First-principles data

1. Hf₄O₇(TeO₃) in P2₁: r²SCAN net magnetic moment μ 0.00 μB/atom
2. CoPSe in Pbca, (001) surface, no spin: r²SCAN surface energy γ 0.68 J/m2
3. Lu3InCr6O24 in C2: r²SCAN rigidity modulus 19 GPa, modulus of elasticity 54 GPa
4. TiRe₂C₂ in R3̄m: r²SCAN net magnetic moment μ 0.00 μB/atom
5. (102̄) Ca₂Zr₃O₈ surface in P1̄: r²SCAN surface energy γ 0.97 J/m2
6. (11̄0) Lu₄Sc₄GaAl₇O₂₄ surface in P1̄, against: InP: band alignment (HSE06, as a correction to r2SCAN) HSE06 conduction band offset relative to InP 2.86 eV, HSE06 VBO for holes coming from InP 2.57 eV, limiting energy barrier from InP at the lowest-energy facet with the HSE06 hybrid functional 2.57 eV
7. ZnPtO₂ in Pmmm: r²SCAN E_form -0.81 eV/atom
8. (0001) LiScCo₂Sn₂ surface in P3̄m1: r²SCAN adsorption energy of the undissociated H₂ molecule with the r²SCAN meta-GGA -0.10 eV
9. Ni₃CoO₄ in Cmmm: r2SCAN+U density ρ 6.69 g/cm^3, formation energy with respect to competing phases 4 meV per atom
10. Ti₁₃Ni₆Pt₁₂N₆ in Pm3̄m: r²SCAN volume 13.1 Å³ per atom
11. Fe₁₃Cu₂Si₄ in R3̄m: r²SCAN net magnetic moment μ 1.60 μB/atom
12. Ba₂LuScH₂O₄ in I4/mmm: r²SCAN E_form -2.67 eV/atom